Simulation summary

When yttrium–cerium co-doped tetragonal HfO2 (P42/nmc), on 6.25% and 3.12% of cation sites respectively, with 1.56% of O sites vacant as compensation (0 GPa, Hf29Y2CeO63 quasirandom supercell, single configuration) is calculated with r2SCAN+rVV10 (remark: this method missed its lab check; the tetragonal cell is distorted, and is tetragonal only on average; linear only in small fields), the mean static permittivity (at fixed strain) is 38.1, the lowest principal static permittivity (at fixed strain) is 21.3, the middle principal static permittivity (at fixed strain) is 39.7 and the highest principal static permittivity (at fixed strain) is 53.4.
When intact Si–O bond near the amorphous Al2O3/amorphous SiO2 interface (0.4 Å into the amorphous Al2O3 from interface 1, total charge 0, reaction: Si-O + HF → Si-F + H-O) is calculated with hybrid DFT (HSE06) (remark: one path at one site in one model; an end point may not be fully relaxed; not checked against measurements), the energy of the transition state relative to the neutral site alone and HF in the gas is 1.70 eV and the energy of the final state relative to the neutral site alone and HF in the gas is 0.92 eV.
When ZnEt2 adsorbed on amorphous Si3N4 with 4.3 F and 4.3 NH per nm² (adsorbed without dissociation, 0.86/nm²) is calculated with rev-vdW-DF2//r2SCAN+rVV10 (remark: not checked against measurements; one small patch, and a learned potential made the glass; the surface is metastable, as it has a lower form), the adsorption energy (negative if bound) is -0.61 eV.
When the W/o-Hf0.5Zr0.5O2/W stack in short circuit ((001)-oriented Pca2_1 film, (110)-oriented metal) (8 cation planes thick, ordered alloy, bcc W strained to fit the film, abrupt single-domain model, polarization counted from cubic fluorite, with V in place of all the outermost cations and 1/2 O added for each outermost cation at its top interface, polarized away from the top interface, at the interface that the polarization points away from) is calculated with r2SCAN+rVV10 (remark: not checked against measurements; the film reconstructed here), the distance from the film's outermost cations to the electrode's first plane is 2.70 Å, the buckling of the electrode's first plane is 0.27 Å, the Bader charge of the nearer half of the electrode is 7.66 e/nm², the mean Bader charge of the film's outermost O is -1.13 e and the greatest height of the film's O beyond its outermost cations is 1.49 Å.
We ran RPBE//rev-vdW-DF2 on the surface step H2O* → OH* + H* on the Si-terminated (011) facet of MnP-structured RhSi (axis convention b < a < c) at 12.6 Si/nm² precoverage (periodic surface cell of 1.58 square nanometres) (remark: the surface itself rearranges; the layer rearranges into a higher form than its reference, and a lower one may exist; the search may have missed a lower arrangement of the layer) and found that its activation barrier from the adsorbed reactant is 0.22 eV, its reverse activation barrier from the separately adsorbed products is 1.27 eV, its energy of the transition state relative to the gas-phase reactant is 0.25 eV and its energy of the transition state less that on the clean surface, both relative to the gas is 0.15 eV.
We ran PBE0-D3(BJ) on r2SCAN+rVV10 geometries on the reaction Si-N + HCl → Si-Cl + H-N of one molecule with one Si-N bond in Si-rich hydrogenated amorphous silicon nitride (a-SiN:H, 13 at.% H, Si52N56H16 supercell) (one representative 1.75 Å bond, attacked Si coordinated by 1 H and 3 N, leaving N by 3 Si at 108° and 133° to that bond) (remark: the same calculation in r2SCAN+rVV10 missed its lab check on reaction energies; the glass is a bond-switching model) and found that its reaction energy (from the free gas and the empty glass, negative if favourable) is -0.10 eV.
We ran HSE06 ΔSCF on r2SCAN geometries on a-In–Ga–Zn–O with cation ratio In:Ga:Zn = 10:1:1 (melt-quench model no. 7, without defects) (remark: such values missed their lab check; a learned potential made the glass) and found that its change in the mean binding-energy difference O 1s less In 3d (relative to crystalline In2O3) is -0.03 eV, its change in the mean binding-energy difference O 1s less Ga 2p (relative to crystalline β-Ga2O3) is -0.39 eV and its change in the mean binding-energy difference O 1s less Zn 2p (relative to crystalline ZnO) is -0.65 eV.
When HCO(ads) on Ru(0001) at a preadsorbed 1,5-COD coverage of 1.3 nm⁻² (1.59 nm² cell, cod: 1,5-cyclooctadiene) is calculated with RPBE//rev-vdW-DF2 (remark: the same calculation in rev-vdW-DF2 missed its lab check on clean surfaces), the formation energy (against CH4(g), H2O(g) and H2(g)) is 1.93 eV.